First-principles data

LAK on r²SCAN geometries gives InP (F-43m) with Pb on 3.12% of the In sites (6.1×10²⁰ cm⁻³) (periodic array of neutral dopants, at the undoped r2SCAN+rVV10 lattice, no spin-orbit coupling) (remark: not checked against measurements; its carriers are neither clearly free nor bound) a mean energy of the minority-spin Pb s level in the conduction band (above the valence band edge) of 1.67 eV, a bottom of the minority-spin Pb s level in the conduction band (above the valence band edge) of 1.54 eV, a top of the minority-spin Pb s level in the conduction band (above the valence band edge) of 1.73 eV, a filling of the minority-spin Pb s level in the conduction band of 0.0 % and a share on Pb of the minority-spin Pb s level in the conduction band of 28 %.